Computed values

PET-OMat-S (machine-learned potential) predicts that NbCr$_{8}$ in I4/mmm, No. 139 has a volume of 12.3 Å^3/atom.

WC predicts that MnCo$_{2}$Ga$_{3}$ in P4/mmm, No. 123 has a volume of 12.1 Å^3/atom.

r2SCAN gives TaMoNiAl$_{9}$ in R3, No. 146 (at a pressure of 20 GPa) a volume of 13.3 Å^3/atom.

PBEsol predicts that Mg$_{3}$Hg$_{5}$S$_{8}$ in R3m, No. 160 (at a pressure of 2 GPa) has a volume of 23.6 Å^3/atom.